Calculated properties

Compound; Symmetry; Case; Functional; Theoretical gap between filled and empty levels [eV]
As4 In7 P1 Sb2; P1; neutral As self-interstitial (As_i), 28-atom supercell; AM05; 0.000